First-principles data

Within DD-RSH-CAM, a nickel interstitial defect (Ni<sub>i</sub>) in Zn<sub>3</sub>MgSe<sub>4</sub> [P-43m, cubic] (atomically ordered alloy) is found to have a distance between Ni and its nearest neighbor Se in the +2 charge state of 2.46 Å and a distance between Ni and its nearest neighbor Se in the +1 charge state of 2.46 Å.